r2SCAN meta-GGA gives IrPd3B2 [Pm] an electric field gradient (EFG) Vzz at iridium nuclei of -12.4 ×10²¹ V/m², an EFG asymmetry parameter η at the Ir site of 0.30, an Ir NQCC (absolute value) of 244 MHz and a max. NQR freq. (Ir) of 124 MHz.